bare TiN(100), Mo(CO)6 adsorbed on a full inhibitor layer of hexafluoroacetylacetone (enol) (bound by Hhfac → C5HO2F6* + ½ H2; 2.8 per nm²), less one molecule per cell,, 1.78 nm² cell
functional: r2SCAN+rVV10
remark: its electronic state is in doubt
shortest distance from the molecule's O to the surface's Ti: 2.27 Å
height of the precursor's Mo above the undisturbed layer's top heavy atom: -0.6 Å
net Bader charge of the adsorbed molecule: -0.01 e